Computed values

Within PET-OMat-S (machine-learned potential), SrCaAu2Sn2 [P-3m1] is found to have a bulk elastic modulus of 48 GPa.
Within BEEF-vdW, CdGeBr4 [C2/m] is found to have a bulk elastic modulus of 14 GPa.
In6N4PAs [P3m1] was studied in N12, where its bulk elastic modulus equals 93 GPa.
Within PET-OMAD-S+D3(BJ) (machine-learned potential), Ga2PN [Pmc21] is found to have a bulk elastic modulus of 123 GPa.
V2FePt9 [P4/mmm] was studied in DFT (r2SCAN), where its bulk elastic modulus equals 253 GPa.
Within DFT (r2SCAN), SrScAgTe3 [Cmcm] is found to have a bulk elastic modulus of 41 GPa.
WMnAs [P4/nmm] was studied in PET-OMat-S (machine-learned potential) (remark: not the ground state), where its bulk elastic modulus equals 112 GPa.
Sr2PtH4 [I4/mmm] was studied in DFT (PBEsol), where its bulk elastic modulus equals 48 GPa.
CaOsFeP2 [I-4m2] was studied in DFT (PBEsol), where its bulk elastic modulus equals 124 GPa.
Within EAM (force field), TiTa3 [Fm-3m] is found to have a bulk elastic modulus of 161 GPa.
Within DFT (PBEsol), WIr2 [C2/m] is found to have a bulk elastic modulus of 366 GPa.
Mo3InC2 [P63/mmc] was studied in DFT (r2SCAN), where its bulk elastic modulus equals 210 GPa.
Pt5Ni4Au [P4/mmm] was studied in PET-OMat-S (machine-learned potential), where its bulk elastic modulus equals 204 GPa.
Ti3WN6 [Cmc21] was studied in PET-OMAD-S (machine-learned potential), where its bulk elastic modulus equals 160 GPa.
TaNb3C4 [Pm-3m] was studied in DFT (PBEsol), where its bulk elastic modulus equals 327 GPa.
Within PET-OMat-S (machine-learned potential), Eu2SnSeTe2 [Immm] is found to have a bulk elastic modulus of 38 GPa.